compound & symmetry & method & total magnetic moment per atom [μB per atom] \\
\hline
Li4BaBi2 & R-3m & HSE & 0.00 \\
Li$_{4}$Se$_{3}$S & Pmn2$_{1}$, orthorhombic & r²SCAN & 0.00 \\
TlBeCl$_{4}$ & P$\bar{3}$, trigonal & rev-vdW-DF2 & 0.00 \\
Ba$_{2}$Sb$_{3}$ & Fmmm, orthorhombic & GGA-PBE & 0.00 \\